DFT results

| compound | symmetry | functional | theoretical band gap Eg [eV] |
|---|---|---|---|
| NaNi(SO4)2 | P-3 | r²SCAN+U | 0.22 |